Task: estimate the DFT-r2SCAN result for K2Al2Sb2O7 (space group P-3m1).
Answer: highest polar longitudinal optical phonon frequency 1021 cm-1